TlCdRhF6 (P312)
functional: LDA
remark: doubtful: it includes the strain energy of another functional's geometry
formation energy from the elements: -1.89 eV per atom

Fe2Pd (Fd-3m)
functional: r²SCAN
wavenumber of the lowest-lying optical phonon at the Brillouin zone centre (negative if imaginary): 102.8 cm⁻¹

In2Al2PSb3 (P3m1)
functional: CAM-B3LYP
calculated bandgap energy: 2.54 eV

CuAgCdSnSe4 (I-4)
functional: r²SCAN
formation energy from the elements: -0.43 eV per atom

KRb2P (Fm-3m)
functional: PBEsol
single-crystal elastic constant C44: 14.02 GPa
Poisson's ratio (Hill): 0.337

Mg2PdO4 (Cmmm)
functional: WC
remark: doubtful
CBM effective mass: 0.76 m_e

AuBO2 (I-42d)
functional: r²SCAN
volume per atom: 9.5 Å³/atom

BaPbF6 (R-3m)
functional: LDA
formation energy from the elements: -2.92 eV per atom